formula	symmetry	measured	functional	result
Cu₂BeS₂	I4/mmm	-	r²SCAN	ρ_calc 4.600 g/cm^3; nearest-neighbor distance averaged over all atoms 2.478 angstrom; unit-cell parameter a 3.395 angstrom; c-axis lattice parameter 12.54 angstrom; average of the 8 shortest interatomic distances from the Be site 2.801 angstrom
α-germanium	-	shear modulus = 53 GPa, Young's modulus = 131.6 GPa (isotropic aggregate from single-crystal elastic constants), C11 = 129 GPa (single crystal, 300 K), C12 = 48.8 GPa (single crystal, 298 K), C44 = 67.1 GPa (diamond structure), Poisson's ratio = 0.26 (diamond, 300 K)	GGA-PBEsol	GH 48.07 GPa; Hill-averaged Young's modulus 116.6 GPa; elastic stiffness c11 114.8 GPa; elastic stiffness c12 44.01 GPa; elastic stiffness c44 59.01 GPa; VRH Poisson's ratio 0.213